{"formula": "NpOI", "sg": "P4/nmm", "xc": "LDA+U", "magnetic moment [μB per atom]": 1.33}
{"formula": "LaFe4Al8", "sg": "I4/mmm", "case": "at 5 GPa", "xc": "r²SCAN+rVV10", "magnetic moment [μB per atom]": 0.54}
{"formula": "UFe4C4", "sg": "I4/m, no. 87", "xc": "r²SCAN", "remark": "doubtful", "lowest optical phonon at the zone centre (negative if imaginary) [cm⁻¹]": 130.0}
{"formula": "WAu4", "sg": "R-3m, no. 166", "xc": "PBEsol", "remark": "without LO-TO splitting", "highest zone-center phonon [cm⁻¹]": 169}
{"formula": "LiFeI4", "sg": "P2/m, no. 10", "case": "ferromagnetic order", "xc": "MS1", "largest spin moment on one atom [μB]": 3.796}
{"formula": "Mg3Y3Au2Cu", "sg": "P-62m, no. 189", "case": "(11-20) in-plane biaxial strain of +2.4%, no out-of-plane cell relaxation", "xc": "r²SCAN", "remark": "doubtful", "energy relative to the unstrained cell [meV/atom]": 12.03}
{"formula": "Ti2TaAl", "sg": "P4/mmm, no. 123", "xc": "WC", "volume [Å³ per atom]": 16.7}
{"formula": "BaMg5Au2", "sg": "Immm, no. 71", "xc": "r²SCAN", "density of states within about 0.2 eV of the Fermi level [states/eV per atom]": 0.543}
{"formula": "C4H4GaI3N2", "sg": "P-1, no. 2", "xc": "HSE06+D3(BJ)", "calculated band gap [eV]": 3.31}
{"formula": "PdNi12Ag3", "sg": "P4/mmm, no. 123", "xc": "MS-B86bl", "density of states within about 0.4 eV of the Fermi level [states/eV per atom]": 1.097, "spin polarisation near the Fermi level [%]": -67.04, "largest spin moment on one atom [μB]": 0.799}
{"formula": "Sc3Ir2Mg3", "sg": "P-62m, no. 189", "xc": "HSE06", "calculated band gap [eV]": 0.00}
{"formula": "MnNiSn", "sg": "F-43m, no. 216", "xc": "PBEsol", "volume [Å³ per atom]": 16.2}
{"formula": "BaMg2O3", "sg": "Immm, no. 71", "xc": "RPA@r²SCAN", "formation energy [eV per atom]": -2.93}
{"formula": "Ag3LaGa2O6", "sg": "C2/m", "case": "+2% uniaxial strain along [100]", "xc": "MGGAC", "calculated band gap [eV]": 1.44}
{"formula": "Tl2SnH5F", "sg": "I4mm, no. 107", "xc": "r²SCAN", "calculated band gap [eV]": 1.98}
{"formula": "IrNi12Ga3", "sg": "P4/mmm, no. 123", "xc": "r²SCAN", "density of states within about 0.4 eV of the Fermi level [states/eV per atom]": 0.808, "spin polarisation near the Fermi level [%]": -36.98, "largest spin moment on one atom [μB]": 0.741}
{"formula": "LiSr2AgP2", "sg": "P-6m2, no. 187", "xc": "SOGGA11", "electron effective mass [electron masses]": 0.09}
{"formula": "ordered Sn0.5Ge0.5Se", "sg": "Pm, no. 6", "xc": "r²SCAN+rVV10", "hole mass (harmonic mean over directions) [m_e]": 0.333}
{"formula": "B2 TiRu", "sg": "Pm-3m, no. 221", "xc": "MACE-MPA-0 (machine-learned potential)", "remark": "without LO-TO splitting", "highest zone-center phonon [cm⁻¹]": 209}
{"formula": "ZrAs2O6F2", "sg": "P-3m1, no. 164", "case": "uniaxial strain ∥ [0001]: +2.4%", "xc": "HSE06+D3", "lattice constant a [Å]": 5.673, "lattice constant c [Å]": 6.242, "density [g/cm³]": 3.580, "mean distance to the nearest neighbour [Å]": 1.700, "shortest distance from As to its first shell of neighbours [Å]": 1.654, "longest distance from As to its first shell of neighbours [Å]": 1.704}
{"formula": "Cu2GeSSe2", "sg": "Cmc21, no. 36", "xc": "AM05", "remark": "doubtful: the gap is so narrow that the bands may be inverted", "electron effective mass [electron masses]": 0.06}
{"formula": "CrGa3", "sg": "I4/mmm", "case": "on the lattice of CrAl3", "xc": "r²SCAN", "magnetic moment [μB per atom]": 0.66}
{"formula": "Ba4PtSeI2", "sg": "P2/m", "xc": "mBEEF", "density of states within about 0.2 eV of the Fermi level [states/eV per atom]": 0.607}
{"formula": "Y2O2Te", "sg": "I4/mmm", "case": "+2% biaxial strain in the (110) plane", "xc": "HSE06", "calculated smallest direct gap [eV]": 2.895, "hole mass (harmonic mean over directions) [m_e]": 0.417}